Computed values

We ran r²SCAN on Pb3Cd2S5 [I4/mmm] and found that its hole effective mass (harmonic mean over directions) is 0.262 m_e. We ran rVV10 on C13H10N4O5 [C2] ((010) plane strained biaxially by -1.5%) (remark: doubtful) and found that its hole effective mass (harmonic mean over directions) is 2.897 m_e. When C6Al2Cl10N2S4 [P-1] is calculated with rVV10 (remark: doubtful), the hole effective mass (harmonic mean over directions) is 2.659 m_e. We ran vdW-DF3-opt2 on C18H8N4O2 [C2/m] (at 2 GPa) and found that its hole effective mass (harmonic mean over directions) is 1.664 m_e. We ran LDA on CsCN [R3m] and found that its hole effective mass (harmonic mean over directions) is 1.824 m_e. When Mg2LaBiO6 [R3] is calculated with MS0 (remark: doubtful), the hole effective mass (harmonic mean over directions) is 2.532 m_e. We ran HSE06 on CsBrCl2 [P63/mmc] (remark: doubtful) and found that its hole effective mass (harmonic mean over directions) is 2.475 m_e. When C8H5BrN2O6 [P-1] is calculated with r²SCAN+D3(BJ) (remark: doubtful), the hole effective mass (harmonic mean over directions) is 6.011 m_e. When In3AlP3As [Cm] ((010) plane strained biaxially by +2.4%) is calculated with r²SCAN, the hole effective mass (harmonic mean over directions) is 0.190 m_e, the energy relative to the unstrained structure is 12.39 meV atom⁻¹ and the average in-plane stress (tensile positive) is 3.245 GPa. When Pb2ZrSnO6 [Pm] is calculated with r²SCAN, the hole effective mass (harmonic mean over directions) is 0.925 m_e. We ran GLLB-SC on ZnHfN2 [I41/amd] and found that its hole effective mass (harmonic mean over directions) is 0.631 m_e. When Cs2H2Te [C2/c] (+2% (010) biaxial strain, out-of-plane dimension fixed) is calculated with LDA (remark: doubtful), the hole effective mass (harmonic mean over directions) is 2.442 m_e. When Mg4Zn3CdSe8 [C2] (under uniaxial strain of +3% in the [001] direction) is calculated with r²SCAN, the hole effective mass (harmonic mean over directions) is 0.440 m_e, the energy relative to the unstrained structure is 3.704 meV atom⁻¹ and the uniaxial stress (tension positive) is 1.585 GPa. We ran r²SCAN+D3(BJ) on C8H2F4S4 [C2/m] (P = 4.5 GPa) and found that its hole effective mass (harmonic mean over directions) is 1.353 m_e. When KYbBr3 [Pm-3m] ((111) plane strained biaxially by +1.5%) is calculated with GAM (remark: doubtful), the hole effective mass (harmonic mean over directions) is 1.497 m_e. We ran r²SCAN+D3(BJ)-ATM on LuSF [R-3m] (+3.38% shear strain between [0001] and [11-20]) and found that its hole effective mass (harmonic mean over directions) is 0.548 m_e, its energy relative to the unstrained structure is 1.992 meV atom⁻¹ and its shear stress component is 1.042 GPa. When GaAl4As5 [I-4m2] is calculated with r²SCAN, the hole effective mass (harmonic mean over directions) is 0.241 m_e. When Mg6SeS2Te3 [P31m] ((0001) plane strained biaxially by +0.5%) is calculated with r²SCAN (remark: doubtful), the hole effective mass (harmonic mean over directions) is 0.522 m_e. When Mg2SnSi2O8 [C2/m] is calculated with PBEsol, the hole effective mass (harmonic mean over directions) is 2.802 m_e. We ran HSE06+D3(BJ) on C10H12O8 [P-1] (P = 6 GPa) (remark: doubtful) and found that its hole effective mass (harmonic mean over directions) is 3.248 m_e. When NbF5 [P4/n] is calculated with optB88-vdW (remark: doubtful), the hole effective mass (harmonic mean over directions) is 8.617 m_e. We ran mBJ on Ac2SH4 [R-3m] and found that its hole effective mass (harmonic mean over directions) is 0.621 m_e. When GeCl3F3Si [C2/m] (at 2 GPa) is calculated with LDA, the hole effective mass (harmonic mean over directions) is 1.422 m_e. When LuGaO3 [Imma] is calculated with HSE06 (remark: doubtful), the hole effective mass (harmonic mean over directions) is 1.147 m_e. When PtZnC4N4 [P42/mcm] (P = 3 GPa) is calculated with PBEsol, the hole effective mass (harmonic mean over directions) is 7.999 m_e. We ran PBEsol on ScLiO2 [P63/mmc] and found that its hole effective mass (harmonic mean over directions) is 1.134 m_e. We ran AK13 on Sc6WO12 [R-3] (at 1.5 GPa) and found that its hole effective mass (harmonic mean over directions) is 1.368 m_e. When Ba2Sr2SnS5 [P1] (P1 ordering, 56% unlike pairs) is calculated with r²SCAN (remark: doubtful), the hole effective mass (harmonic mean over directions) is 0.658 m_e. We ran rMS-RPBEl on PbBi2O6 [P-31m] and found that its hole effective mass (harmonic mean over directions) is 0.611 m_e. When Ba2ScNbO6 [Amm2] ((010) plane strained biaxially by -3%) is calculated with WC (remark: doubtful), the hole effective mass (harmonic mean over directions) is 0.812 m_e. We ran rVV10 on C3H6S [P21/c] (remark: doubtful) and found that its hole effective mass (harmonic mean over directions) is 3.787 m_e. We ran r²SCAN+D3(BJ) on C2N4O4Se3 [C2/c] (remark: doubtful) and found that its hole effective mass (harmonic mean over directions) is 3.992 m_e.